8-formula-unit perovskite BaTiO$_{3}$ supercell with 1 K for Ba and 1 Nb for Ti, one SQS cell, no residual stress, Cm, pseudocubic axes a ≤ b ≤ c, single domain, 0 K, strain held fixed by r2SCAN+rVV10 with PBEsol's Born charges and ε∞ (remark: this method missed its lab check; the cell is polar, so this may be a frozen ferroelectric's response) → effective dielectric constant along the b axis over a ±1 MV/cm field range 71.1, polarisation response to a 1 MV/cm field along b, in the less polarisable sense 4.56 μC cm⁻², charged energy density for a b-axis field of 1 MV/cm with the dielectrically stiffer polarity 2.13 J/cm³, field-induced polarization at 1 MV/cm along b in the softer sense 7.86 μC cm⁻², energy-storage density W at E = 1 MV/cm (E ∥ b, softer polarity) 4.15 J/cm³